DFT results

sodium vanadium cobalt phosphide NaVCoP2 [I-4m2] / PBEsol / total magnetic moment per atom: 0.20 Bohr magnetons per atom
intermetallic FeAu8 [I4/mmm] / LDA / density of states N(E) averaged over approximately E_F ± 0.2 eV: 0.764 states/eV per atom / spin polarization near E_F: -64.41 % / maximum site-projected spin moment: 2.933 μ_B
zinc lead titanium nitride ZnPbTi4N2 [P-6m2], (0001)-plane biaxial strain: -0.8% / LDA / density of states N(E) averaged over approximately E_F ± 0.2 eV: 0.589 states/eV per atom / energy relative to the unstrained structure: 1.178 meV/atom / avg. in-plane stress (+ = tension): -1.637 GPa
ordered PdTe0.5Se0.5S [P1], (001)-plane biaxial strain: +1% / r2SCAN / volume: 23.1 Å³ per atom
Mg2Zn3S2Se3 [Imm2] / r2SCAN / volume: 22.7 Å³ per atom
TiPt2S2Se4 [P3m1] / MS-PBEl / density of states N(E) averaged over approximately E_F ± 0.2 eV: 0.202 states/eV per atom
intermetallic CrCu2 [I4/mmm] / rev-vdW-DF2 (remark: doubtful: it includes the strain energy of another functional's geometry) / formation enthalpy: 0.36 eV atom⁻¹
titanium mercury bromide Ti2HgBr4 [C2/m] / TM (remark: doubtful: the gap is so narrow that the bands may be inverted) / effective mass of electrons: 1.44 m_e